Computed values

Calculations on Fe on Al's site in alpha-Al2O3 in R-3c (charge -1, spin 2, about C1 symmetry, nucleus: O with 3 Al at 1.82 to 1.94 Å and 1 Fe at 1.95 Å, 1.95 Å from the atom with the most spin) with HSE06 hybrid DFT yield a p-projected spin magnetization within the atom's PAW sphere of 0.044 electrons. Calculations on a pair made of an O vacancy defect and a C dopant on an O site in ordered Hf₀.₅Zr₀.₅O₂ in Pc (polar orthorhombic phase, Hf and Zr in alternate (001) planes, charge +1, spin 1/2, on the O site with 2 Hf and 2 Zr at a mean 2.19 Å and the O site with 2 Hf and 2 Zr at a mean 2.19 Å, about C1 symmetry, nucleus: O with 2 Hf at 2.06 to 2.12 Å and 1 Zr at 2.11 Å, 2.83 Å from the atom with the most spin) with HSE06 hybrid DFT (remark: this charge is never the stable one) yield a p-projected spin magnetization within the atom's PAW sphere of 0.020 electrons. With HSE06 hybrid DFT, we obtain for a pair made of interstitial H and a B dopant on a Si site in beta-trisilicon tetranitride (charge -1, spin 1/2, about C1 symmetry, nucleus: N with 1 B at 1.62 Å and 2 Si at 1.73 Å, 2.35 Å from the atom with the most spin) (remark: this charge is never the stable one) a p-projected spin magnetization within the atom's PAW sphere of 0.048 electrons. Calculations on interstitial N in monoclinic ZrO2 in P21/c (charge +2, spin 1/2, about C1 symmetry, nucleus: O with 4 Zr at 2.10 to 2.27 Å, 2.46 Å from the atom with the most spin) with HSE06 hybrid DFT yield a p-projected spin magnetization within the atom's PAW sphere of 0.015 electrons. With HSE06 hybrid DFT, we obtain for a pair made of an O vacancy defect and a C dopant on an O site in hafnium dioxide in Pca2₁ (charge -1, spin 1/2, on the O site with 3 Hf at a mean 2.10 Å and the O site with 4 Hf at a mean 2.18 Å, about C1 symmetry, nucleus: O with 4 Hf at 2.13 to 2.27 Å, 2.15 Å from the atom with the most spin) (remark: this charge is never the stable one; the electron may be partly the host's own) a p-projected spin magnetization within the atom's PAW sphere of 0.010 electrons. With HSE06 hybrid DFT, we obtain for a pair made of interstitial H and interstitial H in zircon-type hafnium orthosilicate (charge -1, spin 1/2, about C2 symmetry, nucleus: O with 1 Si at 1.63 Å and 2 Hf at 2.16 to 2.22 Å, 2.4 Å from the atom with the most spin, mean of 2 alike) (remark: this charge is never the stable one) a p-projected spin magnetization within the atom's PAW sphere of 0.016 electrons. With HSE06 hybrid DFT, we obtain for a Cr dopant on a Si site in alpha-quartz silicon dioxide (charge -1, spin 3/2, about C2 symmetry, nucleus: O with 1 Si at 1.57 Å and 1 Cr at 1.85 Å, 1.85 Å from the atom with the most spin, mean of 2 alike) a p-projected spin magnetization within the atom's PAW sphere of 0.021 electrons. With HSE06 hybrid DFT, we obtain for a N dopant on an O site in rutile stannic oxide (charge +3, spin 1, about C1 symmetry, nucleus: O with 1 N at 1.27 Å and 2 Sn at 2.30 to 2.31 Å, 1.27 Å from the atom with the most spin) (remark: this charge is never the stable one) a p-projected spin magnetization within the atom's PAW sphere of 0.349 electrons.